We ran r2SCAN meta-GGA on ThMg2Si2 in P4/mmm and found that its density is 5.41 g cm⁻³, its decomposition energy (negative if stable) is -26 meV per atom, its cohesive energy of the solid is 4.19 eV per atom and its DOS(EF) is 0.36 per eV per atom.
When ThCr2Si2-type SrCo2Si2 in I4/mmm is calculated with r2SCAN+rVV10, the K0 is 87 GPa, the modulus of elasticity in shear is 71 GPa and the modulus of elasticity is 166 GPa.
We ran HSE06 hybrid DFT on Na7Lu8AuS16 in C2 and found that its computed band-gap energy is 3.11 eV.
We ran r2SCAN meta-GGA on GeSi31 in I-43m and found that its magnetization M is 0.00 μB/atom.
We ran r2SCAN meta-GGA on a (111)-oriented LiIrIn2 surface in Fm-3m and found that its vacuum work function is 3.60 eV.
When a (100)-oriented CeMg2Si2 surface in P4/mmm is calculated with r2SCAN meta-GGA, the vacuum work function is 3.16 eV.
We ran r2SCAN meta-GGA on a (110)-oriented AgMg26O27 surface in I4/mmm and found that its surface energy σ is 0.99 J/m².
We ran r2SCAN+rVV10 on a (0001)-oriented SrAlSiH surface in P3m1 (remark: may be polar) and found that its surface energy σ is 0.93 J/m².
When Ca2MgIr2 in Immm is calculated with r2SCAN meta-GGA (remark: the magnetic order is undecided), the maximum local magnetic moment is 0.27 μ_B, the volume magnetization μ0M is 0.06 T, the unsigned degree of spin polarisation at EF is 24 % and the min(E_non-FM) − EFM is 2 meV per magnetic atom.
We ran r2SCAN meta-GGA on Zn16S15F in I-43m and found that its magnetization M is 0.00 μB/atom.
We ran r2SCAN+rVV10 on Ti3SnC in Pm-3m (NM calculation) and found that its density is 6.06 g cm⁻³, its cohesive energy of the solid is 5.86 eV per atom and its DOS(EF) is 0.863 per eV per atom.
When a (010)-oriented BaRhIn2 surface in Cmcm is calculated with r2SCAN+rVV10, the vacuum work function is 2.13 eV.
We ran the study of a defect (r2SCAN, against HSE06's band edges) on C on N's site in wurtzite AlN in P63mc and found that its peak emission energy Eem of the defect is 3.07 eV and its classical barrier for nonradiative carrier capture is 3.67 eV.
We ran DFT (PBEsol) on Cu26Pb in Fm-3m and found that its bulk modulus B0 is 157 GPa.
When a (10-14)-oriented Sr2CuO2Cl surface in R-3m is calculated with r2SCAN+rVV10, the ionisation energy is 3.69 eV.
We ran r2SCAN+rVV10 on LiSn3 in I4/mmm and found that its bulk modulus B0 is 48 GPa.
We ran r2SCAN meta-GGA on β-trilithium phosphate and found that its density is 2.51 g cm⁻³, its decomposition energy (negative if stable) is -151 meV per atom and its cohesive energy of the solid is 5.02 eV per atom. Measurements on it find a density of 2.46 g/cm³ (lithiophosphate, measured specific gravity).
We ran r2SCAN meta-GGA on a (110)-oriented Sc2Au2Sn surface in P4/mbm and found that its surface energy σ is 1.25 J/m².
We ran r2SCAN meta-GGA on ScAuGe in P63mc and found that its bulk modulus B0 is 112 GPa.
We ran r2SCAN meta-GGA on a (110)-oriented LaMg2Ge2 surface in P4/mmm and found that its vacuum work function is 3.71 eV.
When L21 ScAu2In is calculated with DFT (PBEsol), the magnetization M is 0.00 μB/atom.
We ran r2SCAN meta-GGA on Ga27SiAs26 in F-43m and found that its modulus of elasticity in shear is 42 GPa and its modulus of elasticity is 106 GPa.
We ran r2SCAN meta-GGA on a (110)-oriented LaMg2Si2 surface in P4/mmm and found that its vacuum work function is 3.70 eV.
We ran HSE06 with spin-orbit coupling on BiGa15N16 in P3m1 and found that its SOC-induced band gap narrowing (HSE06) is 0.02 eV.